Compound; System; Method; Remark; Result
β-Si3N4(0001) surface terminated with 6.0 Si-H and 6.0 NH groups per nm²; MoF6 adsorbed, 1.50 nm² cell; transition-state theory on HSE06-D3(BJ)//r2SCAN+rVV10; "not checked against measurements; includes a rearrangement of the surface; the adsorbed molecule has a nearly broken bond"; "Arrhenius activation energy of molecular desorption (250 °C) 2.47 eV; log10 of the rate constant of molecular desorption in s⁻¹ (150 °C) -13.9; log10 of the rate constant of molecular desorption in s⁻¹ (250 °C) -8.2; log10 of the rate constant of molecular desorption in s⁻¹ (350 °C) -4.4; log10 of the rate constant of molecular desorption in s⁻¹ (450 °C) -1.7"
bare Ru(0001); "tricarbonyl(trimethylenemethane)ruthenium adsorbed on a full inhibitor layer of (3-aminopropyl)triethoxysilane (bound by APTES → SiC9H22NO3* + ½ H2; 1.3 per nm²), 1.57 nm² cell"; transition-state theory on optB88-vdW//r2SCAN+rVV10; "not checked against measurements; it binds more strongly between the inhibitors; with estimated vibrations"; "Arrhenius activation energy of molecular desorption (250 °C) 0.63 eV; log10 of the rate constant of molecular desorption in s⁻¹ (150 °C) 10.0; log10 of the rate constant of molecular desorption in s⁻¹ (250 °C) 11.5; log10 of the rate constant of molecular desorption in s⁻¹ (350 °C) 12.4"
clean TiN(100); "Mo(CO)6 adsorbed on a full inhibitor layer of hexanethiol (bound by HexSH → C6H13S* + ½ H2; 5.6 per nm²), less one molecule per cell,, 1.78 nm² cell"; transition-state theory on r2SCAN+rVV10; "not checked against measurements; with estimated vibrations"; "Arrhenius activation energy of molecular desorption (250 °C) 0.44 eV; log10 of the prefactor of molecular desorption in s⁻¹ (250 °C) 16.4; log10 of the rate constant of molecular desorption in s⁻¹ (150 °C) 11.2; log10 of the rate constant of molecular desorption in s⁻¹ (250 °C) 12.2; log10 of the rate constant of molecular desorption in s⁻¹ (350 °C) 12.9"
clean molybdenum (110) surface; "Mo(CO)6 adsorbed on a full inhibitor layer of (dimethylamino)dimethyl(octyl)silane (bound by SiMe2(nOct)(NMe2) → SiC12H28N* + ½ H2; 2.6 per nm²), 1.54 nm² cell"; transition-state theory on r2SCAN+rVV10; "not checked against measurements; with estimated vibrations"; "Arrhenius activation energy of molecular desorption (250 °C) 0.43 eV; log10 of the rate constant of molecular desorption in s⁻¹ (150 °C) 11.2; log10 of the rate constant of molecular desorption in s⁻¹ (350 °C) 12.9"
amorphous Al2O3 with 7.2 OH per nm²; "MoO2Cl2 adsorbed on a full inhibitor layer of octylphosphonic acid (bound by OctPO3H2 → OctPO3H2*; 4.5 per nm²), less one molecule per cell,, 1.11 nm² cell"; transition-state theory on HSE06-D3(BJ)//r2SCAN+rVV10; "not checked against measurements; one patch of a glass that a learned potential made; the reference layer relaxed to a lower form; the slab has a lower form; with estimated vibrations"; "Arrhenius activation energy of molecular desorption (400 °C) 0.82 eV; log10 of the rate constant of molecular desorption in s⁻¹ (250 °C) 9.4; log10 of the rate constant of molecular desorption in s⁻¹ (400 °C) 11.2; log10 of the rate constant of molecular desorption in s⁻¹ (550 °C) 12.3"
amorphous SiO2 surface bearing 4.1 OH groups per nm²; hydridodimethylaluminium adsorbed, 1.45 nm² cell; transition-state theory on optB88-vdW//r2SCAN+rVV10; "not checked against measurements; one patch of a glass that a learned potential made; the slab has a lower form"; "Arrhenius activation energy of molecular desorption (250 °C) 1.21 eV; log10 of the rate constant of molecular desorption in s⁻¹ (150 °C) 3.8; log10 of the rate constant of molecular desorption in s⁻¹ (250 °C) 6.5; log10 of the rate constant of molecular desorption in s⁻¹ (350 °C) 8.4; log10 of the rate constant of molecular desorption in s⁻¹ (450 °C) 9.7"
dimerized Si(100)-(2×1) slab bearing one NH2 per dimer along one side of the row and one H per dimer along the other; "HfCl4 adsorbed on a full inhibitor layer of butanethiol (bound by BuSH + NH2* → C4H9S* + NH3; 3.4 per nm²), 1.18 nm² cell"; transition-state theory on rev-vdW-DF2//r2SCAN+rVV10; "not checked against measurements; with estimated vibrations"; "Arrhenius activation energy of molecular desorption (250 °C) 0.71 eV; log10 of the rate constant of molecular desorption in s⁻¹ (150 °C) 8.5; log10 of the rate constant of molecular desorption in s⁻¹ (250 °C) 10.2; log10 of the rate constant of molecular desorption in s⁻¹ (350 °C) 11.2"
bare Co(0001); Co(CO)3(NO) adsorbed, 0.84 nm² cell; transition-state theory on optB88-vdW//r2SCAN+rVV10; not checked against measurements; "Arrhenius activation energy of molecular desorption (250 °C) 2.50 eV; log10 of the rate constant of molecular desorption in s⁻¹ (150 °C) -11.2; log10 of the rate constant of molecular desorption in s⁻¹ (250 °C) -5.5; log10 of the rate constant of molecular desorption in s⁻¹ (350 °C) -1.6; log10 of the rate constant of molecular desorption in s⁻¹ (450 °C) 1.1"